Ga₂SiTe (P4̄m2, No. 115), carriers: electrons; PBEsol, with HSE06's band energies; electron mobility μ_e along the most favorable axis, from full electron–phonon matrix elements: 690 cm²/Vs; ab-plane electron mobility μ_e for tetragonal, trigonal or hexagonal symmetry: 440 cm²/Vs; μ_e ∥ c in a uniaxial crystal: 690 cm²/Vs; n-type weighted mobility μ_n(m_d*/m_0)^(3/2): 97 cm²/Vs; τ_m (electrons): 99 fs; magnitude of the Seebeck coefficient at an electron concentration of 10¹⁸ cm⁻³ in that model: 320 μV/K
CuCdAlS3 (C2221), carriers: electrons; PBEsol, with HSE06's band energies; electron mobility μ_e along the most favorable axis, from full electron–phonon matrix elements: 430 cm²/Vs; n-type weighted mobility μ_n(m_d*/m_0)^(3/2): 40 cm²/Vs; τ_m (electrons): 51 fs; magnitude of the Seebeck coefficient at an electron concentration of 10¹⁸ cm⁻³ in that model: 260 μV/K; percentage of n-type resistivity due to acoustic-phonon scattering, rounded to the nearest 5%: 5 %; m*_DOS (electrons, HSE06 bands): 0.22 m0